PBEsol run on PbSi3 (P-6m2) (remark: without LO-TO splitting) finished: highest optical phonon frequency at Γ = 453 cm-1
PET-OMAD-S (machine-learned potential) run on HfTaN2 (P-3m1) finished: ΔHf = -1.32 eV atom⁻¹
PBEsol run on LaPtIrP2 (I-4m2) finished: room-temperature resistivity = 95.7 micro-ohm cm
HSE03 run on Ge3Pb3C2 (R3m) finished: near-Fermi-level density of states (DOS, window half-width ≈ 0.2 eV) = 0.204 states/eV per atom